pristine GaAs (110) facet, C atom (bonded to H and 2 O) of intact adsorbed HCOOH, areal coverage of 0.74 per square nanometer by r2SCAN on r2SCAN+rVV10 geometries => C Bader charge (ground state) 1.63 e
clean Pt(111), C atom (bonded to 3 H and N; one of 4 alike) of intact adsorbed SiMe2(NMe2)2, areal coverage of 0.94 per square nanometer by r2SCAN on r2SCAN+rVV10 geometries => C Bader charge (ground state) 0.25 e, QTAIM charge of C in the presence of the core hole, including the hole's charge -0.81 e, gain in QTAIM electron population of the adsorbate due to the core hole (exaggerates the charge transfer) 0.46
clean Pd(111), C atom (in C3H9Si; bonded to 3 H and Si; one of 3 alike) of reacted SiHMe3 (split into C3H9Si (on Pd) and H (on Pd)), areal coverage of 0.95 per square nanometer by r2SCAN on r2SCAN+rVV10 geometries (remark: other products may be lower) => C Bader charge (ground state) -0.78 e, QTAIM charge of C in the presence of the core hole, including the hole's charge -1.41 e, gain in QTAIM electron population of the adsorbate due to the core hole (exaggerates the charge transfer) 0.46
additional C atom in a-Ta4N5, one cell, lowest-energy site, 5 × Ta at 2.11, 2.19, 2.19, 2.27, 2.27 Å by r²SCAN (remark: a most stable site has a host atom moved to another place, and a lower one may have been missed; a learned potential made the glass) => net Bader charge of the carbon atom -1.77 e, estimated partial volume per C atom 9.5 Å3, largest shift in a host atom's position (one nitrogen atom) 2.91 Å
α-cristobalite SiO2 (101) with silanol number αOH = 4.9 nm⁻² (single silanols), C atom (in C10H26MoN3O; bonded to N and 3 C; one of 2 alike) of the adsorbed product of the step O-Mo(NtBu)2(NMe2)* + H2O → O-Mo(NtBu)(NHtBu)(NMe2)(OH)* (earlier: Mo(NtBu)2(NMe2)2 binds at O-H and loses NMe2 as HNMe2), areal coverage of 0.61 per square nanometer by r2SCAN on r2SCAN+rVV10 geometries (remark: the product may have lower forms) => C Bader charge (ground state) 0.41 e, QTAIM charge of C in the presence of the core hole, including the hole's charge -0.69 e, gain in QTAIM electron population of the adsorbate due to the core hole (exaggerates the charge transfer) 0.10, full span of initial-state C 1s XPS shifts within the set of like atoms (highest − lowest) 0.27 eV
hydroxylated anatase TiO2(001), with 4.7 terminal OH per nm², C atom (in C5H9N2, which has no bond to the surface; bonded to H, C and N; one of 2 alike) of reacted 1,3-dimethylimidazol-2-ylidene (turned into C5H9N2 (with H from the slab, with no bond to the surface)), coverage 0.78 per nm² by r2SCAN on r2SCAN+rVV10 geometries (remark: the real surface's full reconstruction is left out; other products may be lower) => C Bader charge (ground state) 0.35 e, QTAIM charge of C in the presence of the core hole, including the hole's charge -0.77 e, gain in QTAIM electron population of the adsorbate due to the core hole (exaggerates the charge transfer) 0.09
Si(100)-(2×1) slab with one NH2 at the same end of every dimer in a row and one H at the opposite end, C atom (in CO2; bonded to 2 O, and to Si of the surface) of reacted CO2 (inserted into a surface Si-Si bond), areal coverage of 0.85 per square nanometer by r2SCAN on r2SCAN+rVV10 geometries (remark: other products may be lower; less sure, as electrons probably drifted into a level that the hole pulls down) => QTAIM charge of C in the presence of the core hole, including the hole's charge 0.23 e, gain in QTAIM electron population of the adsorbate due to the core hole (exaggerates the charge transfer) 0.59
TiN(111) covered by 2/3 ML O + 1/3 ML OH, both on the N sites that continue the bulk lattice, C atom (in C12H35HfN4; bonded to 3 H and N; one of 4 alike) of reacted Hf(NEtMe)4 (turned into C12H35HfN4 (with H3 from the slab, on O)), areal coverage of 0.62 per square nanometer by r2SCAN on r2SCAN+rVV10 geometries (remark: an idealized termination; other products may be lower; the hole is probably overscreened in this small cell) => QTAIM charge of C in the presence of the core hole, including the hole's charge -0.85 e, gain in QTAIM electron population of the adsorbate due to the core hole (exaggerates the charge transfer) 0.57
an extra C atom in amorphous Ru37Ta37N26, in one cell, at the highest saddle of the easiest endless path, with nearby atoms Ru 1.83, Ru 1.88, Ru 2.02, Ru 2.11 Å away by r²SCAN (remark: a learned potential made the glass) => net Bader charge of the carbon atom -0.83 e, estimated partial volume per C atom 10.3 Å3, largest shift in a host atom's position (one ruthenium atom) 0.51 Å
bare monoclinic HfO2(-111), C atom (in CF; bonded to F, and to O and Hf of the surface) of reacted CF2 (split into CF (on Hf and O) and F (on Hf)), coverage 0.76 per nm² by r2SCAN on r2SCAN+rVV10 geometries (remark: other products may be lower) => C Bader charge (ground state) 1.23 e
pristine Cu2O (111) facet, C atom (bonded to O and 2 C) of intact adsorbed hexafluoroacetylacetone (enol), areal coverage of 0.81 per square nanometer by r2SCAN on r2SCAN+rVV10 geometries (remark: another termination may be more stable; the surface is metastable, as it has a lower form; includes a rearrangement of the slab; at best metastable, as a reacted form is lower) => C Bader charge (ground state) 0.92 e
clean W(110), C atom (in C4H10O2P; bonded to 2 H, C and P) of reacted BuPO3H2 (split into C4H10O2P (on W) and OH (on W)), areal coverage of 0.67 per square nanometer by r2SCAN on r2SCAN+rVV10 geometries (remark: other products may be lower) => C Bader charge (ground state) -0.56 e, QTAIM charge of C in the presence of the core hole, including the hole's charge -1.31 e, gain in QTAIM electron population of the adsorbate due to the core hole (exaggerates the charge transfer) 0.57
Ta2N (P-31m), interstitial C, another low site, C takes a site of N and pushes that atom out, C next to 6 Ta, host N displaced off the lattice sites, 0.04 Å from the nearest ideal N site by r²SCAN => C Bader charge -2.02 e, Bader atomic volume of carbon 10.6 Å3
hydroxylated rutile SnO2(110) with surface densities of 4.7 terminal and 4.7 bridging OH per nm², C atom (in CH4GaO; bonded to 3 H and Ga) of the adsorbed product of the step O-GaMe2* + H2O → O-GaMe(OH)* + CH4 (earlier: GaMe3 binds at O-H and loses Me as CH4), areal coverage of 0.78 per square nanometer by r2SCAN on r2SCAN+rVV10 geometries (remark: the product may have lower forms) => C Bader charge (ground state) -0.40 e, QTAIM charge of C in the presence of the core hole, including the hole's charge -1.23 e, gain in QTAIM electron population of the adsorbate due to the core hole (exaggerates the charge transfer) 0.18
clean β-Si3N4(10-10) surface, C atom (bonded to 2 O and C, and to Si of the surface) of intact adsorbed acetic acid, areal coverage of 0.76 per square nanometer by r2SCAN on r2SCAN+rVV10 geometries (remark: at best metastable, as a reacted form is lower; a bond of the surface opens) => C Bader charge (ground state) 0.32 e, QTAIM charge of C in the presence of the core hole, including the hole's charge -0.34 e, gain in QTAIM electron population of the adsorbate due to the core hole (exaggerates the charge transfer) 0.29